DFT results

- Ge DB backed by three Ge atoms near the Ge(110)/GeO2 interface, 0.7 Å into the Ge from interface 2: TASK (remark: one site in one model; the same calculation in HSE06 failed its lab check on Si and SiC) (0/-1) charge transition level above the Ge VBM 0.07 eV